{"compound": "LaAuO2", "space_group": "P-6m2", "method": "PBE", "density of states at the Fermi level [states/eV per atom]": 0.287, "mean Fermi velocity [10⁵ m/s]": 3.124}